DFT results

Q: What does PBE+D2 give for CuAl$_{6}$ [C2/m, No. 12]?
A: The density of electronic states g(E) within roughly 0.2 eV on either side of the Fermi level is 0.376 states/eV per atom.

Task: estimate the PBEsol result for the (001) surface of β-FeP4 [C2/c] (8.2 Å film) (remark: doubtful).
Answer: γ$_{surf}$ 1.1 J m-2

Q: What does SevenNet-l3i5 (machine-learned potential) give for a neutral In-on-Ag antisite defect (next to 12 Ag) in Ag$_{3}$In [P$\bar{3}$m1, No. 164] (36-atom supercell, Ag-rich conditions)?
A: The formation energy E$_{f}$ is -0.3 eV.

Task: estimate the PBEsol result for a neutral Al vacancy (next to 1 Ir, 3 Mo and 6 Ru) in MoRu$_{2}$Ir$_{2}$Al$_{4}$ [P3m1, No. 156] (36 atoms per supercell).
Answer: density of electronic states g(E) within roughly 0.4 eV on either side of the Fermi level 0.624 states/eV per atom